1. low-density a-InGaZnO<sub>4</sub> (ρ = 5.24 g/cm³), Ga atom (bonded to 4 O at 1.82 to 1.95 Å), defect-free, melt-quenched sample 1: r2SCAN (remark: such values missed their lab check; a learned potential made the glass) ⁷¹Ga QCC (C_Q) 22.8 MHz, electric field gradient asymmetry parameter 0.22